DFT results

| compound | space group | case | method | remark | result | measured |
|---|---|---|---|---|---|---|
| SnTe5 | P2/m | (100) surface, 16.4 Å film | optPBE-vdW | - | density of states N(E) averaged over approximately E_F ± 0.2 eV 0.751 states/eV per atom | - |
| CaRhPtGa2 intermetallic | P4/nmm | (100) face, film thickness 8.5 Å | MACE-MPA-0 (machine-learned potential) | - | surface formation energy 1.07 J m-2 | - |
| VPd2Cu | P4/mmm | (110) surface, 5.8 Å film | r2SCAN | - | work function φ 4.72 eV | - |
| YNi4GaAl2 intermetallic | R-3m | (11-20) face, film thickness 10.0 Å | HISS | - | density of states N(E) averaged over approximately E_F ± 0.2 eV 0.388 states/eV per atom | - |
| Ga6PAs2Sb3 | P3m1 | neutral Sb antisite on the As site (site 1 of 2), 36 atoms per supercell, pure elements as reference | HSE06 | doubtful: it includes the strain energy of another functional's geometry | energy of formation 0.34 eV | - |
| Ag2CdSiSe3Te | Cm | Hg at the Cd position, 1 out of 4 | PBEsol | - | ΔE_sub 0.62 eV | - |
| hcp tin | - | (0001) face, film thickness 21.3 Å | HSE06 | - | theoretical band gap E_g 0.00 eV | bulk Sn (α): band gap = 0.0 eV (0 K, direct) |
| Hf2Zr3S7Se3 | - | 2D slab | HSE06 | - | unit-cell parameter a 3.705 angstrom; lattice parameter b 32.02 angstrom; out-of-plane distance between the outermost atoms 3.291 angstrom | - |
| CoPt3Cu2 intermetallic | Pmm2 | neutral Co antisite on the Pt site (next to 4 Co, 1 Cu and 7 Pt), 36 atoms per supercell, pure elements as reference | HSE06 | doubtful: it includes the strain energy of another functional's geometry | energy of formation -0.17 eV | - |
| zirconium gallium antimonide Zr2GaSb3 | P-4m2 | - | SCAN+rVV10 | - | density of states N(E) averaged over approximately E_F ± 0.4 eV 0.359 states/eV per atom | - |
| PuOF | P4/nmm | (100) surface, 9.8 Å film | rMS-RPBEl | - | largest local magnetic moment (spin contribution) 5.085 Bohr magnetons | - |
| AcBr2I | Cmcm | (001) face, film thickness 9.5 Å | r2SCAN | - | surface formation energy 0.17 J m-2 | - |
| rubidium lithium chromium bromide Rb2LiCrBr6 | P-3m1 | (10-10) face, film thickness 18.9 Å | r2SCAN | - | conduction band minimum below the vacuum level 3.81 eV | - |
| Fe2Co5Ni5 | C2/m | - | r2SCAN | - | density of states N(E) averaged over approximately E_F ± 0.4 eV 0.806 states/eV per atom; spin polarization near E_F -67.04 %; largest local magnetic moment (spin contribution) 2.986 Bohr magnetons | - |
| CaPdGe | P21/c | - | PET-MAD-S 1.6 (machine-learned potential) | - | enthalpy of formation -0.82 eV/atom | - |
| Hf3VSe6Te2 | Pm | - | r²SCAN+D3(BJ) | - | theoretical band gap E_g 0.00 eV | - |
| Nb8Au intermetallic | I4/mmm | (110) face, film thickness 13.7 Å | r²SCAN+SOC | - | work function φ 4.51 eV | - |
| CrPS3Te | C2/m | 2D slab, 2-layer stack | HSE06 | doubtful | harmonic average of the effective mass of holes over crystal directions 1.354 m_0 | - |
| Ag4CuIn intermetallic | Amm2 | - | PBEsol | - | Debye temperature derived from elastic moduli 208.2 K | - |
| Pt2Pd7 intermetallic | P-62m | - | PBEsol | - | bulk modulus K 217 GPa | - |
| Fe2PdB2 | P4/mbm | - | r²SCAN+SOC | - | density of states N(E) averaged over approximately E_F ± 0.4 eV 0.572 states/eV per atom; largest local magnetic moment (spin contribution) 2.567 Bohr magnetons; magnitude of the largest atomic orbital magnetic moment 0.042 Bohr magnetons | - |
| Mo4Ni3 intermetallic | Cmmm | Mn at the Mo position (15-fold site), 1 out of 16 | HSE06 | - | spin polarization near E_F 10.48 %; total spin moment per cell 13.3 Bohr magnetons; largest local magnetic moment (spin contribution) 4.154 Bohr magnetons | - |
| Ti2NbSn intermetallic | Fm-3m | neutral Ti antisite on the Sn site, 32-atom supercell | PBEsol | - | density of states N(E) averaged over approximately E_F ± 0.4 eV 0.967 states/eV per atom | - |
| Ta3W2Fe intermetallic | P4/mmm | - | PBEsol | - | density of states N(E) averaged over approximately E_F ± 0.4 eV 0.667 states/eV per atom; spin polarization near E_F 16.46 %; largest local magnetic moment (spin contribution) 0.904 Bohr magnetons | - |